crystal & space group & case & theory & distance from Ce to N (the 3 nearest N) [Å] & stretching force constant between Ce and N (the 3 nearest N) [eV/Å²] & distance from Ce to N (the 4th nearest N) [Å] & stretching force constant between Ce and N (the 4th nearest N) [eV/Å²] \\
\hline
wurtzite GaN & P63mc & Ce on Ga's site, charge +1 & DFT (r2SCAN) & 2.18 & 9.4 & 2.22 & 8.1 \\